[SOGGA] AlAuNiZr in #164, (11-20) slab, 10.6 Å thick layer (remark: doubtful: it includes the strain energy of another functional's geometry): surface formation energy = 1.98 J m⁻²
[HSE] RuTi2 in #139, (100) slab, 6.1 Å thick layer (remark: doubtful: it includes the strain energy of another functional's geometry): surface formation energy = 2.67 J m⁻²
[SOGGA] CdSe4TeZn4 in #160, (11-20) slab, 6.1 Å thick layer (remark: doubtful: it includes the strain energy of another functional's geometry): surface formation energy = 0.34 J m⁻²
[WC] Ba2P in Fd-3m, (001) surface, 16.4 Å film (remark: doubtful: it includes the strain energy of another functional's geometry): surface formation energy = 0.46 J m⁻²
[r²SCAN] Ti6Sn2O in P-3m1, (0001) surface, 18.9 Å film: surface formation energy = 1.95 J m⁻²
[PET-OMat-S (machine-learned potential)] AsGa2InN2 in #44, (100) slab, 3.4 Å thick layer: surface formation energy = 0.37 J m⁻²
[r2SCAN+D3(BJ)] MgCdZnSe3 in P63mc, (10-10) surface, 7.2 Å film: surface formation energy = 0.48 J m⁻²
[HSE] rutile MoO2 in P42/mnm, (110) surface, 3.5 Å film (remark: doubtful: it includes the strain energy of another functional's geometry): surface formation energy = 1.56 J m⁻²
[LDA] Ir4RhAl5 in P4/mmm, (110) surface, 8.5 Å film (remark: doubtful: it includes the strain energy of another functional's geometry): surface formation energy = 2.46 J m⁻²
[PET-OMat-S (machine-learned potential)] NaGeSb in P63mc, (10-10) surface, 7.0 Å film: surface formation energy = 0.54 J m⁻²
[r2SCAN+rVV10] V5W4Cr in P4/mmm, (110) surface, 8.5 Å film: surface formation energy = 3.39 J m⁻²
[MACE-MPA-0 (machine-learned potential)] Na4OI2 in I4/mmm, (100) surface, 6.9 Å film: surface formation energy = 0.26 J m⁻²